First-principles data

Compound  System  Method  Remark  Core-level Ru 3d5/2 binding energy (from the Fermi level, calibrated to one measured line) [eV]  Core-level Ru 3d5/2 binding-energy shift (relative to the substrate's own line) [eV]
bare (0001)-oriented ruthenium surface  surface Ru atom (bonded to 9 Ru, and to W of the adsorbate; 0.1 Å above the adsorbate-free surface's top heavy atom) beside reacted WCl5 (split into Cl3W (on Ru) and 2 × Cl (on Ru)), adsorbed at an areal density of 0.99/nm²  RPBE ΔSCF on r2SCAN+rVV10 geometries  its lab check passed, but had no case like this; other products may be lower  279.96  -0.04